DFT results

Task: estimate the RPBE result for SiH₃ adsorbed on the clean C54 TiSi₂(001) surface (intact molecule, surface coverage 0.64 nm^-2) (remark: not checked against measurements; the thin slab distorts; the surface is metastable, as it has a lower form).
Answer: adsorption energy (negative if bound) -2.25 eV